First-principles data

2×2 Al adatom structure of clean AlN(000-1), reaction N2H4(g) → N2H3* + H* (dissociative adsorption; N2H3 goes to the Al adatom and H to the N rest atom) at an adatom and the nearest rest atom (bare Al and bare N), slab model with a 1.00 nm² lateral cell by HSE06-D3(BJ)//r2SCAN+rVV10 (remark: not checked against measurements) => E_ads of the unreacted molecule (negative = bound) -2.25 eV, energy of reaction, from isolated reactants to product -3.24 eV
LaF3(0001) slab, ligand transfer F* + HBr → Br* + HF, which hands Br to a top La atom (originally bonded to 9 F), periodic surface cell, 1.33 nm² in area by ωB97M-V//r2SCAN+rVV10 (remark: not checked against measurements) => adsorption energy E_ads prior to reaction, with negative values for exothermic adsorption -0.43 eV, reaction energy ΔE = E(separated products) − E(separated reactants) -0.30 eV, energy of reaction from the isolated reactants to the adsorbed products, without desorption -0.80 eV, desorption energy (E_des) of the gas-phase product 0.50 eV
H-covered Ge(111), reaction Ga(CH3)3(g) + H* → Ga(CH3)2* + CH4(g) (exchange with a surface group; the two bonds swap partners) at a surface Ge atom, 1.25 nm² cell by RPBE//r2SCAN+rVV10 (remark: not checked against measurements) => E_ads of the unreacted molecule (negative = bound) 0.19 eV, net reaction energy including product desorption, from separated reactants to separated products -0.79 eV, energy of reaction from isolated reactants to adsorbed products, before any product desorbs -0.60 eV, E_des of the gaseous product -0.20 eV
β-Si3N4(0001) bearing 6.0 NH2 groups and 6.0 NH groups per nm², reaction N-H* + Cu(hfac)2 → N-Cu(hfac)* + Hhfac (first ligand exchange), slab model with a 1.50 nm² lateral cell by HSE06-D3(BJ)//r2SCAN+rVV10 (remark: not checked against measurements) => E_ads of the unreacted molecule (negative = bound) -1.44 eV, net reaction energy including product desorption, from separated reactants to separated products 0.52 eV, energy of reaction from isolated reactants to isolated products, at the best site identified -0.32 eV, energy of reaction from isolated reactants to adsorbed products, before any product desorbs 0.07 eV, E_des of the gaseous product 0.45 eV
wurtzite ZnO(10-10), hydroxylated with 3.0 nm⁻² terminal OH, 3.0 nm⁻² bridging OH and 3.0 nm⁻² H2O, reaction O-H* + WF6 → O-WF5* + HF (first ligand exchange), slab model with a 1.34 nm² lateral cell by ωB97M-V//r2SCAN+rVV10 (remark: not checked against measurements; other bonds change too) => E_ads of the unreacted molecule (negative = bound) -1.95 eV, net reaction energy including product desorption, from separated reactants to separated products -0.72 eV, energy of reaction from isolated reactants to adsorbed products, before any product desorbs -1.34 eV, E_des of the gaseous product 0.62 eV
fluorinated α-Al2O3(0001), with 15.3 F per nm², ligand transfer F* + Al(CH3)3 → CH3* + AlF(CH3)2, which hands CH3 to a top Al atom (originally bonded to 3 O and 3 F; already with 1 CH3 in place of as many F), 1.37 nm² cell by HSE06-D3(BJ)//r2SCAN+rVV10 (remark: not checked against measurements) => adsorption energy E_ads prior to reaction, with negative values for exothermic adsorption -0.53 eV, overall reaction energy for the lowest-energy surface structure found, separated reactants to separated products 1.02 eV
θ-TaN(0001) with 1 ML NH on the bulk-continuation N sites, reaction N-Ta(NMe2)4* + H → N-Ta(NMe2)3(NMeCH2)* + H2 (hydrogen abstraction by a radical; following N-H* + Ta(NMe2)5 → N-Ta(NMe2)4* + HNMe2; the grafted Ta is bonded to one N of the surface), slab model with a 0.89 nm² lateral cell by rev-vdW-DF2//r2SCAN+rVV10 (remark: not checked against measurements; its electronic state is in doubt) => E_ads of the unreacted molecule (negative = bound) -0.19 eV, net reaction energy including product desorption, from separated reactants to separated products -1.07 eV, energy of reaction from isolated reactants to adsorbed products, before any product desorbs -1.14 eV, E_des of the gaseous product 0.07 eV
(111)-oriented silicon in which every top surface atom carries one H atom, etch step (*Si)2SiI2 + HI(g) → (*Si)SiI3 + *SiH (HI breaking the Si-Si back bond; once the site has reacted with 1 HI), simulation box with 1.15 nm² in-plane area by rev-vdW-DF2//r2SCAN+rVV10 (remark: not checked against measurements) => adsorption energy ΔE_ads of the unreacted species (more negative = more strongly bound) -0.28 eV, reaction energy ΔE at the best site identified (product minus isolated reactants) -0.28 eV
unmodified α-MoO3(010) surface, ligand transfer O* + POCl3 → O-POCl2* + Cl*, which hands Cl to a top Mo atom (originally bonded to 6 O), periodic surface cell, 1.29 nm² in area by HSE06-D3(BJ)//r2SCAN+rVV10 (remark: not checked against measurements; the slab may be too thin) => adsorption energy E_ads prior to reaction, with negative values for exothermic adsorption -0.54 eV, reaction energy referenced to the separated reactants 0.19 eV
bare InP(111)A-(2×2), reaction Ga(CH3)3(g) → Ga(CH3)2* + CH3* (dissociative adsorption; Ga(CH3)2 goes to the P atom and CH3 to the In atom) at two bonded surface atoms (bare In and bare P), slab model with a 1.80 nm² lateral cell by RPBE//r2SCAN+rVV10 (remark: not checked against measurements) => E_ads of the unreacted molecule (negative = bound) 0.21 eV, energy of reaction, from isolated reactants to product -0.22 eV
4H-SiC(000-1), with one H on each top C atom, etch step (*Si)CH3 + H(g) → *Si• + CH4(g) (H• breaking the last C-Si back bond, from the C side; once the site has reacted with 2 H2), 0.98 nm² cell by HSE06-D3(BJ)//r2SCAN+rVV10 (remark: not checked against measurements; on the hexagonally stacked one of this polytype's two terraces) => adsorption energy ΔE_ads of the unreacted species (more negative = more strongly bound) -0.03 eV
amorphous SiO2 with a surface OH concentration of 4.1 × 10¹⁴ cm⁻², etch step (*O)SiF3 + HF(g) → *OH + SiF4(g) (HF breaking the last Si-O back bond; once the site has reacted with 2 HF), starting geometry around one Si atom: Si-F bonds of 1.56, 1.57 and 1.57 Å, Si-O bond of 1.60 Å, in a cell of 1.45 nm² by HSE06-D3(BJ)//r2SCAN+rVV10 (remark: not checked against measurements; one patch of a glass that a learned potential made; one site of one small amorphous model; the surface is metastable, as it has a lower form) => adsorption energy E_ads prior to reaction, with negative values for exothermic adsorption -0.58 eV
amorphous Si2N2O with 1.7 NH2, 3.4 OH and 3.4 NH per nm², etch step (*N)(*O)2Si(NH2) + HCl(g) → (*N)(*O)2SiCl + NH3(g) (HCl replacing NH2), at the Si that starts bonded to O at 1.63, O at 1.64, N at 1.71 and N at 1.72 Å, whose 1.71 Å bond breaks, 1.18 nm² cell by RPBE//r2SCAN+rVV10 (remark: not checked against measurements; a proton is already shared or passed in the adsorbed state; one patch of a glass that a learned potential made; one site of one small amorphous model; the surface is metastable, as it has a lower form) => adsorption energy ΔE_ads of the unreacted species (more negative = more strongly bound) -0.35 eV
H-terminated Si0.5Ge0.5(100)-(2×1) with one H per dimer atom, etch step H2O2(g) → H2O (near the surface, with no covalent bond to it) + O (on the site's neighbour Si and a further Ge), with the surface's Si-Ge parted (the first reaction of H2O2 near the Si-Si back bond of (*Ge)(*GeH)(*Si)SiH), near the site: one Si that starts bonded to Si at 2.36, Si at 2.36, Si at 2.39 and Ge at 2.41 Å, 1.22 nm² cell by HSE06-D3(BJ)//r2SCAN+rVV10 (remark: not checked against measurements; one random arrangement of the alloy) => adsorption energy ΔE_ads of the unreacted species (more negative = more strongly bound) -0.27 eV, ΔE_rxn from isolated reactants to product -4.06 eV
adsorbate-free Au(111), reaction SiH4 → SiH3* + H* (dissociative adsorption), slab model with a 1.16 nm² lateral cell by RPBE//r2SCAN+rVV10 (remark: not checked against measurements) => E_ads of the unreacted molecule (negative = bound) 0.24 eV, energy of reaction, from isolated reactants to product 0.52 eV, ΔE_rxn from the separated reactants to the product, at the most favourable site found 0.38 eV
β-ZrF4(100) slab, ligand transfer F* + HBr → Br* + HF, which hands Br to a top Zr atom (originally bonded to 6 F), periodic surface cell, 1.54 nm² in area by rev-vdW-DF2//r2SCAN+rVV10 (remark: not checked against measurements) => adsorption energy E_ads prior to reaction, with negative values for exothermic adsorption -0.46 eV, reaction energy ΔE = E(separated products) − E(separated reactants) 0.28 eV, energy of reaction from the isolated reactants to the adsorbed products, without desorption -0.09 eV, desorption energy (E_des) of the gas-phase product 0.36 eV
m-ZrO2(-111) carrying 2.3 terminal OH/nm², 2.3 bridging OH/nm² and 2.3 H2O/nm², reaction O-H* + SiH3(NiPr2) → O-SiH3* + HNiPr2 (first ligand exchange), slab model with a 1.33 nm² lateral cell by RPBE//r2SCAN+rVV10 (remark: not checked against measurements; other bonds change too) => E_ads of the unreacted molecule (negative = bound) 0.97 eV, net reaction energy including product desorption, from separated reactants to separated products 0.22 eV, energy of reaction from isolated reactants to adsorbed products, before any product desorbs 0.37 eV, E_des of the gaseous product -0.15 eV
α-AlF3 (01-12) surface with one additional AlF3 unit on it, ligand transfer F* + SiI(CH3)3 → I* + SiF(CH3)3, which hands I to the added Al atom (originally bonded to 5 F), periodic surface cell, 1.92 nm² in area by ωB97M-V//r2SCAN+rVV10 (remark: not checked against measurements) => adsorption energy E_ads prior to reaction, with negative values for exothermic adsorption -1.01 eV, energy of reaction from the isolated reactants to the adsorbed products, without desorption -0.73 eV, overall reaction energy for the lowest-energy surface structure found, separated reactants to separated products -0.06 eV
SnF4(001) slab, ligand transfer F* + AlCl2(CH3) → Cl* + AlFCl(CH3), which hands Cl to a top Sn atom (originally bonded to 6 F), periodic surface cell, 1.65 nm² in area by rev-vdW-DF2//r2SCAN+rVV10 (remark: not checked against measurements) => adsorption energy E_ads prior to reaction, with negative values for exothermic adsorption -1.41 eV, reaction energy ΔE = E(separated products) − E(separated reactants) -0.59 eV, energy of reaction from the isolated reactants to the adsorbed products, without desorption -1.48 eV, desorption energy (E_des) of the gas-phase product 0.89 eV
CdF2(111), ligand transfer F* + AlCl(CH3)2 → Cl* + AlF(CH3)2, which hands Cl to a top Cd atom (originally bonded to 7 F), 1.50 nm² cell by rev-vdW-DF2//r2SCAN+rVV10 (remark: not checked against measurements) => adsorption energy E_ads prior to reaction, with negative values for exothermic adsorption -1.71 eV, reaction energy ΔE = E(separated products) − E(separated reactants) -0.98 eV
InF3(01-12) slab, ligand transfer F* + HI → I* + HF, which hands I to a top In atom (originally bonded to 6 F), periodic surface cell, 1.17 nm² in area by ωB97M-V//r2SCAN+rVV10 (remark: not checked against measurements) => adsorption energy E_ads prior to reaction, with negative values for exothermic adsorption -0.38 eV, reaction energy ΔE = E(separated products) − E(separated reactants) -0.60 eV, energy of reaction from the isolated reactants to the adsorbed products, without desorption -1.04 eV, desorption energy (E_des) of the gas-phase product 0.44 eV
otherwise clean InN(10-10), reaction NH3(g) + CH3* → NH2* + CH4(g) (exchange with a surface group; the molecule's H atom bonds to the surface group's C atom, and the rest of the molecule stays on the surface) at a surface In atom, a neighbouring N bears H, 1.61 nm² cell by rev-vdW-DF2//r2SCAN+rVV10 (remark: not checked against measurements) => E_ads of the unreacted molecule (negative = bound) -1.36 eV, net reaction energy including product desorption, from separated reactants to separated products -0.66 eV, energy of reaction from isolated reactants to adsorbed products, before any product desorbs -0.51 eV
m-HfO2(-111) surface with mixed hydroxylation, 2.3 bridging and 2.3 terminal OH per nm², reaction Ru(dmbd)(CO)3 → Ru(dmbd)(CO)2* + CO (neutral ligand's displacement; dmbd = 2,3-dimethylbutadiene), slab model with a 1.31 nm² lateral cell by HSE06-D3(BJ)//r2SCAN+rVV10 (remark: not checked against measurements) => E_ads of the unreacted molecule (negative = bound) -1.11 eV, net reaction energy including product desorption, from separated reactants to separated products 0.13 eV, energy of reaction from isolated reactants to isolated products, at the best site identified 0.07 eV, energy of reaction from isolated reactants to adsorbed products, before any product desorbs -0.04 eV, E_des of the gaseous product 0.17 eV
adsorbate-free β-Ga2O3(010), etch step *Ga + *OH + HBr(g) → *Ga-Br + H2O(g) (HBr turning OH into H2O; once the site has reacted with 1 HBr), simulation box with 1.37 nm² in-plane area by HSE06-D3(BJ)//r2SCAN+rVV10 (remark: not checked against measurements; the surface is metastable, as it has a lower form) => adsorption energy ΔE_ads of the unreacted species (more negative = more strongly bound) -0.71 eV, reaction energy ΔEr (free reactants → free products) -0.25 eV, ΔE_rxn from isolated reactants to adsorbed products (before desorption) -1.50 eV